Crystal & Case & Theory & Remark & Core-level Ir 4f7/2 binding energy (from the Fermi level, calibrated to one measured line) [eV] & Core-level Ir 4f7/2 binding-energy shift (relative to the substrate's own line) [eV] & Initial-state part of the Ir 4f7/2 shift (relative to the substrate's own line) [eV] & Final-state (screening) part of the Ir 4f7/2 shift (relative to the substrate's own line) [eV] \\
\hline
bare Ir(111) slab & surface Ir atom (bonded to 9 Ir, and to Al of the adsorbate; level with the adsorbate-free surface's top heavy atom; one of 2 alike) beside the adsorbed product of the step AlCl3 → AlCl2* + Cl*, coverage 0.98 per nm² & r²SCAN ΔSCF on r²SCAN+rVV10 geometries & its lab check passed, but had no case like this; the product may have lower forms & 60.30 & -0.51 & -0.61 & 0.10 \\